neutral Mo atom interacting with a neutral Tl atom in vacuum, lowest electronic state found, the interaction energy over the bare nuclei's repulsion
functional: scalar-relativistic r2SCAN
remark: not checked against measurements; lacks spin-orbit coupling, which matters here
Coulomb screening function at an internuclear distance of 1.8 Å: 0.000406
Coulomb screening function at an internuclear distance of 2 Å: 0.000182
Coulomb screening function at an internuclear distance of 2.2 Å: 5.71e-05
Coulomb screening function at an internuclear distance of 2.4 Å: -3.4e-06
Coulomb screening function at an internuclear distance of 2.6 Å: -3.24e-05